Simulation summary

breakdown of Ru(CH3)F4 already adsorbed on ruthenium (0001) into RuF4* and CH3*
functional: harmonic transition-state theory on RPBE//rev-vdW-DF2
remark: further bonds break past the saddle
log10 k_fwd (s⁻¹) at 200 °C: 9.0
log10 k_fwd (s⁻¹) at 300 °C: 9.6
log10 k_fwd (s⁻¹) at 400 °C: 10.1
log10 of the site-normalized backward rate constant in s⁻¹ at unit coverages, 300 °C: 6.8